otherwise H-terminated Ge(110), band of the Si-H stretch of SiH2 bonded to C and Ge (2 modes per cell) at the reacting site after the step SiH3CH3(g) → SiH2CH3* + H* (at two bonded surface atoms (bare Ge and bare Ge)), in-plane cell area of 1.4 nm²
functional: r2SCAN+rVV10
remark: the product may have lower forms
position of the band's lowest-lying mode in the harmonic approximation: 2189 cm⁻¹
harmonic wave number of the uppermost mode in the band: 2216 cm⁻¹

α-cristobalite SiO2(101) with 4.9 single silanols per nm², band of the Si-O stretch of OH bonded to Si (mixed with the motion of the slab's own bonds; 2 modes per cell) at the reacting site after the step O-H* + HfBr4 → O-HfBr3* + HBr, 1.6 nm² cell
functional: r2SCAN+rVV10
remark: such values missed their lab check in r2SCAN+rVV10; the product may have lower forms
position of the band's lowest-lying mode in the harmonic approximation: 930 cm⁻¹
harmonic wave number of the uppermost mode in the band: 961 cm⁻¹
ω_harm for an E-field along the surface normal: 945 cm⁻¹
band position (harmonic, electric vector parallel to the surface): 954 cm⁻¹

β-Si3N4(0001) (NH2: 6.0 nm⁻², NH: 6.0 nm⁻²), band of the scissor of NH2 bonded to Si (3 modes per cell) at the reacting site before the step N-H* + Si(nPr)Cl3 → N-Si(nPr)Cl2* + HCl, in-plane cell area of 1.5 nm²
functional: r2SCAN+rVV10
remark: such values missed their lab check in r2SCAN+rVV10
position of the band's lowest-lying mode in the harmonic approximation: 1524 cm⁻¹
harmonic wave number of the uppermost mode in the band: 1532 cm⁻¹
ω_harm for an E-field along the surface normal: 1531 cm⁻¹
band position (harmonic, electric vector parallel to the surface): 1524 cm⁻¹

hydroxylated α-Al2O3(0001) surface with 15.3 bridging OH groups per nm², band of the bend of OH bonded to two Al (mixed with the Al-O stretch of OH bonded to two Al; the 5th highest in wavenumber of 5 such; 2 modes per cell) at the reacting site after the step O-H* + MoCl5 → O-MoCl4* + HCl, in-plane cell area of 1.4 nm²
functional: r2SCAN+rVV10
remark: such values missed their lab check in r2SCAN+rVV10; the product may have lower forms; less sure, as it couples to atoms that were held
position of the band's lowest-lying mode in the harmonic approximation: 711 cm⁻¹
harmonic wave number of the uppermost mode in the band: 715 cm⁻¹